Simulation summary

K2PbZrSe4 (space group P2/m), neutral Pb vacancy, 32-atom cell, from the pure elements by BLYP (remark: doubtful: it includes the strain energy of another functional's geometry) → E_f 2.31 eV
W2SSeTe2 (space group P3m1), neutral W vacancy (next to 3 S and 3 Te), 24-atom cell, from the pure elements by r2SCAN+rVV10 → E_f 3.16 eV
HfAu5 (space group C2/m), neutral Au vacancy (site 2 of 3), 36-atom cell, Au-rich by PBEsol → E_f 1.06 eV
Hf3Zr3IrSb2 (space group P31m), neutral Zr on the Hf site, 27-atom supercell, referenced to the pure elements by PET-OMat-S (machine-learned potential) → E_f -0.05 eV
Ba2CaAu (space group R3m), neutral O interstitial, 28-atom supercell, referenced to the pure elements by PBEsol → E_f -5.46 eV
In2NP (space group Cm), neutral In vacancy (site 5 of 6), 36-atom supercell, referenced to the pure elements by WC (remark: doubtful: it includes the strain energy of another functional's geometry) → E_f 5.11 eV
Ba2Au3InGa4 (space group P-4m2), neutral Au vacancy (5-fold site), 30-atom supercell, referenced to the pure elements by rev-vdW-DF2 (remark: doubtful: it includes the strain energy of another functional's geometry) → E_f 1.75 eV
In4GaP2As3 (space group P1), neutral As vacancy (site 3 of 3), 30-atom supercell, referenced to the pure elements by PBEsol → E_f 2.42 eV
K2WCl4Br2 (space group I4/m), neutral Cl vacancy, 36-atom supercell, referenced to the pure elements by PBEsol → E_f 2.79 eV
ScPtPdZn (space group I-4m2), neutral Pt vacancy, 32-atom supercell, referenced to the pure elements by OFR2 (remark: doubtful: it includes the strain energy of another functional's geometry) → E_f 2.50 eV
ScPtIn2 (space group C2/m), neutral O interstitial, 32-atom supercell, referenced to the pure elements by WC (remark: doubtful: it includes the strain energy of another functional's geometry) → E_f -2.40 eV
Sr2Zn4AlGe3 (space group P-4m2), neutral B interstitial, 30-atom supercell, referenced to the pure elements by PET-MAD-S 1.6 (machine-learned potential) → E_f 1.93 eV